Calculations on an As vacancy near the interface of Al2O3 on cation-terminated In0.5Ga0.5As(001) (7.9 Å into the In0.5Ga0.5As from interface 1, the upper cation-terminated (001) face of In0.5Ga0.5As against Al2O3, at a site bonded to 2 Ga + 2 In) with HSE06 (remark: one site in one model; one charge is only metastable; the defect moves or rebonds away from this site; not converged with the cell's size; this method missed its lab check; includes rebonding) yield a position of the vertical -2 → -3 level above the top of the valence band of In0.5Ga0.5As of 1.32 eV, an energy gained by relaxing the defect in charge state -3 from the geometry of charge state -2 of 0.34 eV, a position of the vertical -3 → -2 level above the top of the valence band of In0.5Ga0.5As of 0.76 eV, an energy gained by relaxing the defect in charge state -2 from the geometry of charge state -3 of 0.22 eV and a mass-weighted atomic displacement on charge capture or emission, ΔQ (-2/-3) of 8.0 amu^½ Å.
Calculations on As on Ga's site near the interface of pseudomorphic In0.5Ga0.5As on InP(001) (5.2 Å into the In0.5Ga0.5As from interface 1, at a site bonded to 4 As) with HSE06 (remark: one site in one model; this method missed its lab check) yield a position of the vertical +1 → 0 level above the top of the valence band of In0.5Ga0.5As of 0.61 eV, an energy gained by relaxing the defect in charge state 0 from the geometry of charge state +1 of 0.13 eV, a position of the vertical 0 → +1 level above the top of the valence band of In0.5Ga0.5As of 0.35 eV, an energy gained by relaxing the defect in charge state +1 from the geometry of charge state 0 of 0.12 eV and a mass-weighted atomic displacement on charge capture or emission, ΔQ (+1/0) of 1.9 amu^½ Å.